DFT results

Within rev-vdW-DF2//r²SCAN+rVV10, H-covered ZrN(100) at a coverage of 4.8 H atoms/nm², starting from the clean surface (0.84 nm² cell) (remark: a rebuilt layer, which a real surface needn't reach) is found to have a work function of 3.98 eV and a change in work function from the unmodified surface of 1.25 eV.
Within optB88-vdW//rev-vdW-DF2, H2O adsorbed on Ru(0001) precovered with 1.9 chd per nm² (1.59 nm² cell, chd: 1,3-cyclohexadiene) (remark: the same calculation in rev-vdW-DF2 missed its lab check on clean surfaces) is found to have an adsorption energy (negative if bound) of -0.52 eV.
Within r²SCAN+rVV10, BCl3 adsorbed on α-cristobalite SiO2(101) with 4.9 OCH3 per nm² (coverage 0.61 per nm², intact) (remark: distant slab atoms move, so it may depend on the cell's size; at best metastable, as a reacted form is lower in r2SCAN+rVV10) is found to have a net Bader charge on the adsorbate of -0.02 e and a vacuum level shift on adsorption of 0.83 eV.
A Hf atom (bonded to 5 O at 1.96 to 2.82 Å and 1 Si at 3.02 Å; 1.9 Å from the defect's centre; 0.6 Å into the amorphous SiO2 from the SiO2/HfO2 interface nearest the channel's upper face) at an O vacancy (charge 0; 0.1 Å into the amorphous SiO2 from the SiO2/HfO2 interface nearest the channel's upper face) in a stack of HfO₂/SiO₂ bilayer on (001) silicon was studied in r²SCAN ΔSCF on HSE06 geometries (remark: atoms' shifts narrowly missed their lab check; one small model of the interface; without the defect, a final state kept from drawing electrons into an empty level; a final state kept from drawing electrons into an empty level; the frozen core made Hf's shifts 21% too large in test molecules), where its core-level Hf 4f binding-energy shift (relative to the same atom without the defect) equals -0.21 eV.
Within r²SCAN ΔSCF on r²SCAN+rVV10 geometries, a surface W atom (bonded to H and 10 W, and to C and Al of the adsorbate; 0.1 Å above the adsorbate-free surface's top heavy atom) beside intact adsorbed AlEt3 on bare W(110) (coverage 0.88 per nm²) (remark: its lab check passed, but had no case like this; at best metastable, as a reacted form is lower) is found to have a core-level W 4f7/2 binding energy (from the Fermi level, calibrated to one measured line) of 31.24 eV, a core-level W 4f7/2 binding-energy shift (relative to the substrate's own line) of -0.15 eV, an initial-state part of the W 4f7/2 shift (relative to the substrate's own line) of 0.00 eV and a final-state (screening) part of the W 4f7/2 shift (relative to the substrate's own line) of -0.15 eV.
Within r²SCAN+rVV10, a surface Al atom (bonded to 5 O, and to N of the adsorbate; 1.8 Å below the adsorbate-free surface's top heavy atom) beside intact adsorbed W(NtBu)2(NMe2)2 on a-Al₂O₃ functionalized with OH at 7.2 groups/nm² (coverage 0.45 per nm²) (remark: one small patch, and a learned potential made the glass; the surface is metastable, as it has a lower form; at best metastable, as a reacted form is lower) is found to have a shortest bond length Al-O of 1.83 Å, a longest bond length Al-O of 2.22 Å and a bond length Al-N (to the adsorbate) of 1.98 Å.
A hydroxyl's H at interstitial H (charge -1; with two electrons trapped on metals) in amorphous 2:1:2 indium-gallium-zinc oxide was studied in LAK on r²SCAN geometries (remark: such values missed their lab check, which had only other elements; a learned potential made the glass; most sites may ionize in a larger cell; some sites aren't minima in HSE06; most sites include a lasting rearrangement of the glass; most sites are probably less stable than at charge +1), where its size of the quadrupole coupling C_Q of ²H (mean over the 7 sites where its O is bonded to 2 In and 1 Zn) equals 0.224 MHz and its size of the quadrupole coupling C_Q of ²H (mean over the 6 sites where its O is bonded to 1 In and 2 Zn) equals 0.258 MHz.
Within ωB97M-V//ωB97X-D3(BJ), the gas-phase dissociative electron attachment e⁻ + MoO2(NH2)(iPr-amd) → MoO2(NH2) + iPr-amd⁻ (iPr-amd: N,N'-diisopropylacetamidinato) (remark: not checked against measurements) is found to have a thermochemical threshold energy at 0 K of 1.84 eV.